DFT results

DFT (PBEsol) predicts that aluminum at the tin position in SnSi7 [Amm2, no. 38] (sublattice concentration 1/4) has a substitution energy of 0.2 eV.
LAK predicts that arsenic at the oxygen position (next to 1 Al and 2 Nb) in AlNbO4 [Cmmm, no. 65] (sublattice concentration 1/16) (remark: doubtful: it includes the strain energy of another functional's geometry) has a substitution energy of 8.6 eV.
PET-OMat-S (machine-learned potential) predicts that arsenic at the sulfur position (next to 1 Be and 3 Zn) in Mg2BeZn2S5 [R3m, no. 160] (sublattice concentration 1/20) has a substitution energy of 2.5 eV.
DFT-LDA gives mercury at the antimony position in SbVS4 [P-6m2, no. 187] (sublattice concentration 1/4) (remark: doubtful: it includes the strain energy of another functional's geometry) a substitution energy of 0.0 eV.
DFT (PBEsol) predicts that arsenic at the silicon position (next to 4 Ni) in CoNi3Si8 [Pmmm, no. 47] (sublattice concentration 1/16) has a substitution energy of 1.0 eV.
DFT (PBEsol) gives cobalt at the iron position (13-fold site) in Fe3C [Pnma, no. 62] (sublattice concentration 1/24) a substitution energy of 0.0 eV.
r2SCAN+SOC predicts that antimony at the germanium position in Zn2SnGeN4 [Pc, no. 7] (sublattice concentration 1/4) has a substitution energy of 2.8 eV.
r2SCAN meta-GGA predicts that As substituting for Ge in A15 Nb3Ge [Pm-3n] (1 in 8) has a substitution energy of -0.4 eV.
MACE-MPA-0 (machine-learned potential) gives aluminum at the titanium position in ZrTiTe4 [P2/m, no. 10] (sublattice concentration 1/4) (remark: doubtful: it includes the strain energy of another functional's geometry) a substitution energy of 1.6 eV.
PET-OMat-S (machine-learned potential) gives gallium at the silicon position in orthorhombic tridymite (SiO2) [C2221, no. 20] (sublattice concentration 1/12) a substitution energy of 4.9 eV.
DFT-LDA predicts that iodine at the selenium position in InGaSSe [R3m, no. 160] (sublattice concentration 1/7) (remark: doubtful: it includes the strain energy of another functional's geometry) has a substitution energy of 1.2 eV.
MACE-MPA-0 (machine-learned potential) gives titanium at the gallium position (site 1 of 2) in GaAl2N3 [Pm, no. 6] (sublattice concentration 1/4) a substitution energy of -1.5 eV.
MACE-MPA-0 (machine-learned potential) predicts that indium at the magnesium position (8-fold site) in Li4Mg3Cd [R-3m, no. 166] (sublattice concentration 1/12) has a substitution energy of -0.7 eV.
DFT (PBE) gives Al substituting for Si (site 4 of 5) in SnSi5Ge6 [Pm] (1 in 10) a substitution energy of 0.2 eV.
r2SCAN+rVV10 predicts that lead at the indium position (site 3 of 3) in In3GaS4 [P3m1, no. 156] (sublattice concentration 1/12) (remark: doubtful: it includes the strain energy of another functional's geometry) has a substitution energy of 1.8 eV.
r2SCAN meta-GGA gives tellurium at the antimony position in Na2Mg2SbAs [Pmma, no. 51] (sublattice concentration 1/4) (remark: doubtful: it includes the strain energy of another functional's geometry) a substitution energy of 0.4 eV.